Simulation summary

When vacancy-ordered double perovskite cesium hexachlorotechnetate is calculated with r2SCAN+rVV10, the maximum local magnetic moment is 2.07 μB, the μ0M is 0.00 T and the energetic preference for ferromagnetism over the lowest-lying alternative ordering is -5 meV per magnetic atom. When Tm3Pt (Pnma) is calculated with DFT-r2SCAN (remark: 4f moments left out; the magnetic order is undecided), the maximum local magnetic moment is 0.04 μB, the μ0M is 0.04 T, the Fermi-level spin polarization magnitude is 16 % and the energetic preference for ferromagnetism over the lowest-lying alternative ordering is 3 meV per magnetic atom. When CoNi6Al (Fm-3m) is calculated with DFT-r2SCAN, the maximum local magnetic moment is 2.18 μB, the μ0M is 0.72 T, the Fermi-level spin polarization magnitude is 70 % and the energetic preference for ferromagnetism over the lowest-lying alternative ordering is 31 meV per magnetic atom. We ran DFT-r2SCAN on Sc4Mg3Co (P4/mmm) (remark: the magnetic order is undecided) and found that its maximum local magnetic moment is 1.43 μB, its μ0M is 0.06 T, its Fermi-level spin polarization magnitude is 32 % and its energetic preference for ferromagnetism over the lowest-lying alternative ordering is 3 meV per magnetic atom.